Simulation summary

With optB88-vdW//rev-vdW-DF2, we obtain for dissociation of adsorbed Al(CH3)2ClF into Al(CH3)2Cl* and F* on Al-terminated Al3Ti(110) (remark: the same calculation in rev-vdW-DF2 missed its lab check) an activation barrier from the adsorbed reactant of 1.10 eV.